DFT results

At the HSE06 hybrid DFT level, silver on the silicon site in 4H-SiC (4H polytype, charge 0, spin 3/2, on the hexagonal site of Si, about C3v symmetry, nucleus: Si with 4 C at 1.85 to 1.88 Å, 3.12 Å from the atom with the most spin, mean of 3 alike) (remark: the isotropic part lacks core polarization) shows a ²⁹Si isotropic hyperfine coupling constant of 5.00 MHz and an anisotropic ²⁹Si hyperfine constant b (A∥ = a + 2b) of -0.18 MHz.
According to r2SCAN on HSE06 geometries, sulfur at a substitutional site neighboring a hydrogen interstitial in c-Si (charge 0, spin 1/2, about C3v symmetry, nucleus: Si with 4 Si at 2.35 to 2.36 Å, 5.88 Å from the atom with the most spin, mean of 3 alike) (remark: the cell is far too small for this state; the isotropic part lacks core polarization) has a ²⁹Si isotropic hyperfine coupling constant of -17.5 MHz and an anisotropic ²⁹Si hyperfine constant b (A∥ = a + 2b) of -0.38 MHz.
At the HSE06 hybrid DFT level, aluminum on the silicon site neighboring aluminum on the silicon site in sinoite (Si2N2O) (charge -1, spin 1/2, about C1 symmetry, nucleus: Si with 1 O at 1.63 Å and 3 N at 1.71 to 1.73 Å, 4.33 Å from the atom with the most spin) (remark: the isotropic part lacks core polarization) shows a ²⁹Si isotropic hyperfine coupling constant of -4.24 MHz and an anisotropic ²⁹Si hyperfine constant b (A∥ = a + 2b) of -0.63 MHz.
At the r2SCAN on HSE06 geometries level, zirconium on the silicon site neighboring zirconium on the silicon site in alpha-quartz SiO2 (charge -1, spin 1/2, about C1 symmetry, nucleus: Si with 4 O at 1.58 to 1.63 Å, 5.15 Å from the atom with the most spin) (remark: a lower, rearranged state exists; the isotropic part lacks core polarization) shows a ²⁹Si isotropic hyperfine coupling constant of -11.1 MHz and an anisotropic ²⁹Si hyperfine constant b (A∥ = a + 2b) of -0.84 MHz.
According to DD-PBE0 on HSE06 geometries, a cobalt interstitial in zinc-blende SiGe (an ordered alloy, charge 0, spin 3/2, about Td symmetry, nucleus: Si with 4 Ge at 2.40 Å, 9.9 Å from the atom with the most spin, mean of 12 alike) (remark: the isotropic part lacks core polarization) has a ²⁹Si isotropic hyperfine coupling constant of -1.15 MHz and an anisotropic ²⁹Si hyperfine constant b (A∥ = a + 2b) of -0.09 MHz.
At the DD-PBE0 on HSE06 geometries level, Os on Si's site in β-Si3N4 in P63/m (charge -1, spin 1/2, about Cs symmetry, nucleus: Si with 4 N at 1.67 to 1.78 Å, 2.71 Å from the atom with the most spin) (remark: the isotropic part lacks core polarization) shows a ²⁹Si isotropic hyperfine coupling constant of -3.09 MHz and an anisotropic ²⁹Si hyperfine constant b (A∥ = a + 2b) of -1.45 MHz.